Computed values

Crystal	Space group	Theory	Remark	Formation energy from the elements [eV/atom]
rhombohedral MoRu3Ge4	R3, rhombohedral	hybrid DFT (HSE06)	doubtful: it includes the strain energy of another functional's geometry	-0.32
orthorhombic Sn4N	Cmce, orthorhombic	DFT (r2SCAN)	-	0.45
orthorhombic Ti2TaAlIr4Ru8	Fmm2, orthorhombic	MACE-MPA-0 (machine-learned potential)	-	-0.35
cubic Sr2AgSb	Fm-3m, cubic	WC	-	-0.71
tetragonal AgAlGeS4	I-4, tetragonal	DFT (LDA)	-	-0.65
rhombohedral Bi3SbSTe5	R3m, rhombohedral	vdW-DF	doubtful: it includes the strain energy of another functional's geometry	-0.18
CaLaGaGe	Amm2	PET-OMat-S (machine-learned potential)	-	-0.69
monoclinic PbZn4S2Te3	Cm, monoclinic	hybrid DFT (HSE06)	-	-0.59
trigonal Hf2C	P-3m1, trigonal	RPA@r2SCAN	-	-0.68
cubic FeRhPdGa	F-43m, cubic	PET-OMat-S (machine-learned potential)	-	-0.35
rhombohedral Ba2CdB2O6	R-3m, rhombohedral	hybrid DFT (HSE06)	doubtful: it includes the strain energy of another functional's geometry	-2.57
Sr2Bi2S7	Imma	MACE-MPA-0 (machine-learned potential)	-	-0.75